the Nb-Au compound Nb3Au2 (I4/mmm, No. 139) was studied in GGA-PBE, where its bulk modulus B_0 equals 175 GPa.
Within r²SCAN+rVV10, the gadolinium silver oxide Gd3AgO5 (R3m, No. 160) is found to have a site magnetic moment (max.) of 6.85 Bohr magnetons, a saturation magnetic polarisation J_s of 0.00 T and an energetic preference for ferromagnetism over the lowest-lying alternative ordering of -4 meV per magnetic atom.
the magnesium molybdenum oxide Mg2MoO5 (C2/c, No. 15) was studied in GGA-PBE, where its density ρ equals 2.58 g/cm³, its energy relative to the most stable decomposition products equals 65 meV atom⁻¹ and its energy of cohesion equals 5.47 eV per atom.
Tm2TeS2 (Immm, No. 71) was studied in GGA-PBEsol, where its cell volume per atom equals 27.8 Å³ per atom.
Within r²SCAN+U, the cesium potassium nickel fluoride Cs3K2Ni3F11 (P4mm, No. 99) is found to have a total magnetic moment per atom of 0.00 μ_B/atom.
CuCrO(AsO4) (C2/c, No. 15) was studied in r²SCAN, where its cell volume per atom equals 11.6 Å³ per atom.
Within HSE06, LiBeGeO3 (P-1, No. 2) is found to have a total magnetic moment per atom of 0.00 μ_B/atom.
KCoIO6 (P312) was studied in r²SCAN+U, where its cell volume per atom equals 14.4 Å³ per atom.
Within PBEsol+DMFT at 600 K with a fixed double counting, paramagnetic, the Co-Ni-Zn compound Co2Ni3Zn5 (Cmmm, No. 65) (double counting: fixed, kelvin: 600) is found to have a DMFT gap in the paramagnetic phase of 0.0 eV, an effective mass enhancement from dynamical mean-field theory of 1.9, a γ per formula unit (DMFT) of 34.0 mJ/(mol K²), a largest long-lived local moment along one axis in paramagnetic DMFT of 0.6 Bohr magnetons and a largest instantaneous local magnetic moment along one axis from DMFT of 1.44 Bohr magnetons.
Within r²SCAN+rVV10, Bi2GaTe3Cl3 (R-3) is found to have a total magnetic moment per atom of 0.00 μ_B/atom.
Within r²SCAN+U+V (U and V by linear response), molybdenum trichloride (P-31c, No. 163) (element: Mo) is found to have a fundamental gap from Hubbard-corrected r2SCAN (r2SCAN+U+V) of 4.26 eV.
the silver lanthanum cobalt oxide AgLa2CoO6 (P21/c, No. 14) was studied in GGA-PBE, where its density ρ equals 6.88 g/cm³, its energy relative to the most stable decomposition products equals 48 meV atom⁻¹, its energy of cohesion equals 5.47 eV per atom and its density of states at the Fermi energy equals 0.58 per eV per atom.
LiTlSe (P63/mmc) was studied in r²SCAN+rVV10, where its density ρ equals 6.55 g/cm³ and its energy of cohesion equals 3.05 eV per atom.
Within r²SCAN+rVV10, K4CrSe2Cl3 (R-3m) is found to have a calculated electronic band gap of 1.41 eV.
Within r²SCAN, the (10-11) facet of hexagonal close-packed technetium is found to have a surface energy σ of 2.98 J m⁻².
Within GGA-PBE, TiTa2Os5B2 (P4/mbm) is found to have an enthalpy of formation of -0.49 eV per atom.